Calculated properties

According to r2SCAN meta-GGA, hexagonal ordered Ta0.5Nb0.5C [P-6m2, hexagonal] (at p = 5 GPa) has a lowest zone-center optical phonon frequency (negative if imaginary) of 159.1 cm⁻¹. According to MACE-MPA-0 (machine-learned potential), orthorhombic Fe-Pd compound Fe2Pd5 [Immm, orthorhombic] has a G_VRH of 59.65 GPa, an E_VRH of 159.8 GPa, a ν (Hill average) of 0.339, a polycrystalline longitudinal elastic wave velocity vl of 4.854 km/s, a vt (polycrystal) of 2.395 km/s and a Debye temperature from elastic constants of 326.9 K. At the PET-OMat-S (machine-learned potential) level, orthorhombic platinum germanide (Pt3Ge) [Imma, orthorhombic] shows a formation energy from the elements of -0.31 eV per atom. According to r2SCAN+D3(BJ), monoclinic ordered Hf0.25Zr0.75Se3 [Cm, monoclinic] ([010] axis strained uniaxially by +3%) has a mean atomic volume of 24.2 Å³/atom.